{"formula": "monoclinic PbCaBa2Se4", "sg": "P2/m", "xc": "PBEsol", "remark": "doubtful", "harmonic mean of the directional hole effective masses [mₑ]": 0.552}
{"formula": "AuIn6Bi2", "sg": "P2/m", "case": "(100) surface, 13.4 Å film", "xc": "WC", "WF [eV]": 4.07}
{"formula": "MgZrRh", "sg": "Pnma", "case": "Cu substituting for Rh, 1 in 8", "xc": "PBEsol", "density of electronic states g(E) within roughly 0.4 eV on either side of the Fermi level [states/eV per atom]": 0.620}
{"formula": "monoclinic Sc2Te", "sg": "C2/m", "xc": "PET-MAD-S 1.6 (machine-learned potential)", "remark": "without LO-TO splitting", "highest optical phonon frequency at Γ [cm^-1]": 238}
{"formula": "orthorhombic Mo9TiHf2", "sg": "Immm", "xc": "PBEsol", "volume [Å³/atom]": 16.0}
{"formula": "GdPtSi", "case": "(110) film, about 7 Å thick", "xc": "r2SCAN", "density of electronic states g(E) within roughly 0.2 eV on either side of the Fermi level [states/eV per atom]": 0.580, "electron spin polarization in an energy window around E_F [%]": 10.39, "largest on-site spin moment [Bohr magnetons]": 6.857}
{"formula": "rhombohedral Ni3Co", "sg": "R-3m", "xc": "PBEsol", "remark": "without LO-TO splitting", "highest optical phonon frequency at Γ [cm^-1]": 310}
{"formula": "V8Au", "sg": "I4/mmm", "case": "(110) surface, 6.3 Å film", "xc": "r²SCAN+SOC", "density of electronic states g(E) within roughly 0.2 eV on either side of the Fermi level [states/eV per atom]": 1.534}
{"formula": "trigonal Al3InAs3Sb", "sg": "P3m1", "case": "(11-20) surface, 10.4 Å thick", "xc": "HSE06", "surface energy [J m-2]": 0.54}
{"formula": "rhombohedral FeTa3Zr2", "sg": "R-3m", "xc": "BEEF-vdW", "density of electronic states g(E) within roughly 0.4 eV on either side of the Fermi level [states/eV per atom]": 0.892}
{"formula": "rhombohedral AuPd2Ba", "sg": "R-3m", "case": "(11-20) surface, 9.2 Å thick", "xc": "r2SCAN", "WF [eV]": 3.53}
{"formula": "tetragonal Ni4Ca3Si4N3", "sg": "I4/mmm", "case": "aluminum on the silicon site (Al(Si)) (site 1 of 2), 12.5% Al-doped", "xc": "r2SCAN", "density of electronic states g(E) within roughly 0.4 eV on either side of the Fermi level [states/eV per atom]": 0.246}
{"formula": "orthorhombic Cu2Ag2O3", "sg": "Fddd", "case": "phosphorus on the oxygen site (P(O)) (next to 4 Cu), 1 in every 12 substituted", "xc": "PBEsol", "density of electronic states g(E) within roughly 0.4 eV on either side of the Fermi level [states/eV per atom]": 0.323, "cell spin magnetic moment [Bohr magnetons]": 0.000, "largest on-site spin moment [Bohr magnetons]": 0.000}
{"formula": "Hf4Ru5Sn", "sg": "P4/mmm", "case": "(101) surface, 9.5 Å film", "xc": "PBEsol", "density of electronic states g(E) within roughly 0.2 eV on either side of the Fermi level [states/eV per atom]": 0.510}
{"formula": "orthorhombic NbTaHf2Ge2", "sg": "Immm", "case": "(100) surface, 5.7 Å thick", "xc": "r2SCAN", "WF [eV]": 4.06}
{"formula": "TaCr2", "sg": "Fd-3m", "case": "Mo substituting for Cr, 1 in 16", "xc": "PBEsol", "density of electronic states g(E) within roughly 0.4 eV on either side of the Fermi level [states/eV per atom]": 1.056}
{"formula": "tetragonal Ni3Pt2Fe3Mn2", "sg": "P4mm", "xc": "AM05", "remark": "not the ground state", "density of electronic states g(E) within roughly 0.4 eV on either side of the Fermi level [states/eV per atom]": 1.045, "electron spin polarization in an energy window around E_F [%]": -47.07, "largest on-site spin moment [Bohr magnetons]": 3.614}
{"formula": "monoclinic BiTl2YS4", "sg": "P2/m", "case": "neutral bismuth on the thallium site (Bi(Tl)) (site 1 of 2), 32-atom cell, μ_i = μ_i(pure element)", "xc": "LDA", "remark": "doubtful: it includes the strain energy of another functional's geometry", "formation enthalpy [eV]": 1.62}
{"formula": "tetragonal Nb3Ta2Zr", "sg": "P4/mmm", "xc": "r²SCAN+SOC", "density of electronic states g(E) within roughly 0.2 eV on either side of the Fermi level [states/eV per atom]": 1.472}
{"formula": "tetragonal Pt4Pd4SiGe3", "sg": "I4mm", "xc": "r2SCAN", "density of electronic states g(E) within roughly 0.4 eV on either side of the Fermi level [states/eV per atom]": 0.190, "ω_max(Γ) of the simulation cell [cm^-1]": 403.2, "mixing enthalpy with respect to P4/nmm PdPtGe and P4/nmm PdPtSi [meV atom⁻¹]": 1.257}
{"formula": "orthorhombic In2RhS4", "sg": "Imma", "case": "chlorine on the sulfur site (Cl(S)) (next to 3 In and 1 Rh), 1 in every 16 substituted", "xc": "HSE06", "substitution energy [eV]": -0.14}
{"formula": "CoNb2", "case": "(101) slab, approx. thickness 10 Å, Mn instead of the outermost Co", "xc": "r2SCAN", "density of electronic states g(E) within roughly 0.2 eV on either side of the Fermi level [states/eV per atom]": 1.183}
{"formula": "tetragonal Al9Ag2Ti", "sg": "P4/mmm", "case": "zinc on the silver site (Zn(Ag)), 1 in every 8 substituted", "xc": "r²SCAN+rVV10", "density of electronic states g(E) within roughly 0.4 eV on either side of the Fermi level [states/eV per atom]": 0.385}
{"formula": "tetragonal Cu3RuY4", "sg": "P4/mmm", "case": "(110) surface, 9.6 Å thick", "xc": "PBEsol", "theoretical VBM–CBM gap [eV]": 0.00}
{"formula": "Mg2YAs2", "sg": "P-3m1", "case": "(0001) surface, 13.7 Å film", "xc": "r2SCAN", "surface energy [J m-2]": 0.71}
{"formula": "La2Si2O7", "sg": "P43212", "xc": "AM05", "theoretical VBM–CBM gap [eV]": 4.46}
{"formula": "tetragonal Cu5Ni4", "sg": "I4/mmm", "case": "(101) surface, 9.5 Å thick", "xc": "r²SCAN+rVV10", "remark": "doubtful: it includes the strain energy of another functional's geometry", "surface energy [J m-2]": 2.51}
{"formula": "manganese disilicide (MnSi2)", "case": "(001) slab, approx. thickness 15 Å, Sn instead of the outermost Si", "xc": "PBEsol", "WF [eV]": 4.81}
{"formula": "Ca3La2", "sg": "R-3m", "case": "neutral Ca interstitial, 35-atom cell", "xc": "LDA", "density of electronic states g(E) within roughly 0.4 eV on either side of the Fermi level [states/eV per atom]": 1.455}
{"formula": "tetragonal In5P4As", "sg": "I-4", "xc": "B3LYP", "theoretical largest energy gap near the Fermi level [eV]": 1.558, "theoretical energy gap between occupied and unoccupied states [eV]": 1.558}
{"formula": "CoPtNi3", "sg": "I4mm", "case": "(110) surface, 5.5 Å film", "xc": "HISS", "remark": "doubtful: it includes the strain energy of another functional's geometry", "surface energy [J m-2]": 1.04}
{"formula": "cubic magnesium dioxide (MgO2)", "sg": "Pa-3", "case": "tellurium on the magnesium site (Te(Mg)), 1 in every 16 substituted", "xc": "PBEsol", "substitution energy [eV]": 8.13}